r²SCAN run on Ag substituting for Ni at the (110) twin boundary in MnP-type NiSi, 1.47 solute atoms per nm² (remark: not checked against measurements) finished: segregation energy relative to the equivalent site in bulk NiSi (negative if bound), most stable site = -0.40 eV